Simulation summary

Task: estimate the rVV10 result for C6H5NO3 in P2_1/m, #11 (1 GPa).
Answer: electron effective mass 2.11 m_e